Computed values

TASK gives near-interface V_O in a HfO2/SiO2/Si(001) heterostructure (a-HfO2, 0.9 Å from interface 3 = 2nd SiO2/HfO2 interface, 2×Hf, 1×Si bonded) (remark: one site in one model; shallow levels aren't counted; includes a wider rearrangement of the stack; its rebonding leaves an atom further out short of a bond; a lower structure may be missing) a stable charge state at the Si VBM of 2 e and a q(EF = EC), Si of 0.00 e.

HISS gives interstitial H near the interfaces of ZrO2 over SiO2 on Si(001) (a-ZrO2, 2.0 Å from interface 3 = 2nd SiO2/ZrO2 interface, bonds to 1 O (charge +1) or 2 Zr (charge -1)) (remark: one site in one model; shallow levels aren't counted; its depth differs with its charge) a stable charge state at the Si VBM of 1 e and a q(EF = EC), Si of -1 e.